Computed values

palladium (Pd) / r²SCAN / Drude plasma energy ħω_p averaged over directions: 7.286 eV / orientation-averaged ρλ product: 4.463 10⁻¹⁶ Ω m² [experiment: plasma energy 5.67 eV (from infrared Drude fit, optical)]